First-principles data

[HSE06 ΔSCF on r²SCAN+rVV10 geometries] amorphous HfO2 with 6.7 OH per nm², surface Hf atom (bonded to 6 O, and to Cl of the adsorbate; 1.3 Å below the adsorbate-free surface's top heavy atom) beside reacted SiH3Cl (split into SiH3 (on O) and Cl (on Hf)), coverage 0.84 per nm² (remark: its lab check passed, but had no case like this; one small patch, and a learned potential made the glass; its calibration, in a metal, may not carry over; other products may be lower; less sure for a transition metal in a compound): EB(Hf 4f7/2) (adsorbate-free surface E_vac = 0, calibrated to one experimental line) = 21.44 eV